Calculated properties

Q: What does VASP (PBEsol) give for Ru Σ7(213̄0) grain boundary with B?
A: The average segregation energy is -2.52 eV per solute, the grain-boundary embrittlement energy E_emb is -0.347 eV per solute, the E_seg of the least bound solute is -2.52 eV and the grain boundary expansion is 0.358 Å.

Task: estimate the DFT code (PBE) result for Fe Σ5(210) GB + P.
Answer: average segregation energy -1.00 eV per solute, grain-boundary embrittlement energy E_emb 0.142 eV per solute, E_seg of the least bound solute -1.00 eV and grain boundary expansion 0.838 Å

Task: estimate the DFT code (PBE) result for Ir Σ5(310) with Sc.
Answer: average segregation energy -1.42 eV per solute, grain-boundary embrittlement energy E_emb -0.360 eV per solute, E_seg of the least bound solute -1.42 eV and grain boundary expansion 1.06 Å

Task: estimate the VASP (PBEsol) result for a Σ3(112) boundary of Nb containing two C solutes.
Answer: average segregation energy -0.412 eV per solute and grain-boundary embrittlement energy E_emb -0.530 eV per solute

Task: estimate the spin-polarised PBE result for Fe Σ5(210) with B.
Answer: average segregation energy -2.72 eV per solute, grain-boundary embrittlement energy E_emb -1.13 eV per solute, E_seg of the least bound solute -2.72 eV and grain boundary expansion 0.525 Å

Q: What does our DFT code (PBE) give for Fe Σ5(310) with B and Mo?
A: The average segregation energy is -1.45 eV per solute, the grain-boundary embrittlement energy E_emb is -0.819 eV per solute and the grain boundary expansion is 0.948 Å.